Formula	Space group	Case	Functional	Remark	Result
B solute at a Σ7 (111) twist boundary in fcc Cu	-	solute in its most stable interstitial site, area per solute 1.16 nm²	DFT (r2SCAN)	this method missed its lab check	E_seg vs. interstitial solute in bulk Cu (E_seg < 0: segregation favored) -0.59 eV
amorphous oxide of In and Zn in the atomic ratio 5:1	-	Zn atom (neighbours O at 1.90, 1.97, 2.10 and 2.16 Å; nearest metal Zn at 2.74 Å; 2.33 Å from the defect) at an O vacancy (charge +2; the missing O was bonded to 2 In and 1 Zn; nearest metals Zn at 2.3 Å, In at 2.5 Å, In at 2.9 Å, Zn at 3.2 Å and In at 3.2 Å)	LAK ΔSCF on r2SCAN geometries	not checked against measurements; a learned potential made the glass; without the cell's charged background, about 0.2 eV higher per unit of positive charge	Zn 2p XPS binding energy shift vs. the mean over Zn atoms in the defect-free film 0.90 eV
alpha-quartz germania	P3_121	Al_{Ge}-Si_{Ge}, charge +1, spin 1, about C1 symmetry, nucleus: Si with 4 O at 1.60 to 1.70 Å, part of the defect, 4.53 Å from the atom with the most spin	r2SCAN on HSE06 geometries	the isotropic part lacks core polarization	²⁹Si Fermi contact term 13.9 MHz; silicon-29 dipolar hyperfine coupling constant (A∥ − A_iso)/2 -0.23 MHz
the gas-phase insertion SiH2I2 + SiF2 → SiHF2SiHI2	-	-	transition-state theory with Eckart tunneling on PW6B95-D3(BJ)//ωB97X-D3(BJ)	the same calculation in ωB97M-V missed its lab check on rates; may be far slower at low pressure	base-10 logarithm of the limiting high-pressure rate constant k∞ in cm³ molecule⁻¹ s⁻¹ at 100 °C -27.7; base-10 logarithm of the limiting high-pressure rate constant k∞ in cm³ molecule⁻¹ s⁻¹ at 200 °C -24.9; base-10 logarithm of the limiting high-pressure rate constant k∞ in cm³ molecule⁻¹ s⁻¹ at 300 °C -23.1; base-10 logarithm of the limiting high-pressure rate constant k∞ in cm³ molecule⁻¹ s⁻¹ at 400 °C -21.8
P-site-doped GaP (F-43m) with 7.7×10²⁰ Te atoms per cm³ (3.12% of that sublattice)	-	periodically doped with neutral impurities, r2SCAN cell parameters from before doping, excluding SOC	TASK on r2SCAN geometries	not checked against measurements	L-valley energy relative to the conduction band minimum in the undoped host 0.232 eV; dopant-induced change in the L-valley offset from the conduction band edge 0.043 eV; energy of the zone-centre electron valley measured from the conduction-band edge, without doping 0.797 eV; shift of the Γ-point conduction band valley relative to EC after doping 0.094 eV
one Cu adatom on 0.25 ML S/Pt(111)	-	-	RPBE	not checked against measurements; the added element's arrangement is assumed	minimum activation energy for surface diffusion by hopping 0.240 eV
cubic silicon carbide (SiC)	F-43m	Na_i at the core of the undissociated screw dislocation, Burgers vector 1/2⟨110⟩, line along ⟨110⟩, core structure: glide set, reconstructed with a double period, one defect per 12.3 Å of line	dielectric-dependent r2SCAN hybrid on r2SCAN geometries	the same calculation in r2SCAN missed its lab check in Si	segregation energy to the dislocation for charge state +1, sign chosen so that positive means attraction 3.55 eV
SiH3SiH2SiH2 adsorbed on Si-terminated CoSi2(111) precovered with 5.4 Co per nm²	-	1.12 nm² cell	RPBE//rev-vdW-DF2	the same calculation in rev-vdW-DF2 missed its lab check on clean surfaces; an adsorbate has partly split	formation energy referenced to gas-phase SiH4 and H2 -2.59 eV
H-covered AlN(000-1)	-	reaction AlCl3(g) + H* → AlCl2* + HCl(g) (exchange with a surface group; the molecule's Cl atom bonds to the surface group's H atom, and the rest of the molecule stays on the surface) at a surface N atom, H on three top atoms in four, 1.00 nm² cell	RPBE//r2SCAN+rVV10	not checked against measurements	net energy change from isolated reactants to isolated products 0.08 eV
rutile GeO2 (P42/mnm) with Mo on 6.25% of the Ge sites (2.2×10²¹ cm⁻³)	-	periodic array of neutral dopants, at the undoped r2SCAN lattice, no spin-orbit coupling	TASK on r2SCAN geometries	not checked against measurements	Mo-projected weight of the conduction-band edge 0.9 %; minority-spin CBM minus majority-spin CBM 0.037 eV
N diffusion along the coincidence interface of Cu(111) with Ta-terminated WC-type TaN(0001)	-	matched at 4:3 surface cells, rotated by 30°, TaN strained by -0.6% and -0.6%	DFT (PBEsol)	the same calculation in r2SCAN missed its lab check; an idealized interface	energy of substitutional N relative to the lowest-energy N configuration there 0.45 eV; E(N_i) − E(most stable N state there) 0.00 eV
amorphous oxide of Ga and Zn in the atomic ratio 5:1	-	O atom (bonded to 3 Ga at 1.83 to 1.95 Å) (the highest in coupling of 3 such), quenched, defect-free, sample ID 4	HSE06 on r2SCAN geometries	such values missed their lab check; a learned potential made the glass	oxygen-17 quadrupolar coupling C_Q 5.59 MHz